| formula | symmetry | system | method | result |
|---|---|---|---|---|
| Ta2Co2AlSb (101) | I-42d | without spin polarization | r2SCAN+rVV10 | workfunction 4.3 eV |
| Sr3Ga3Ge2NbO14 | P321 | - | PBEsol | magnetic moment 0.0 μB per atom |
| Zn2Be4SeS5 | Cm | - | r2SCAN+rVV10 | computed E_g 3.2 eV |
| Cu11Au7Si2 | P1 | (010) surface | r2SCAN | E_surf 1.2 J m-2 |